Calculated properties

A15 Nb$_{3}$Sn by LDA → net magnetic moment μ 0.00 μB per atom